Q: What does r²SCAN give for Li$_4$Ca$_3$P$_4$ (space group Immm)?
A: The net magnetization is 0.0 Bohr magnetons per atom.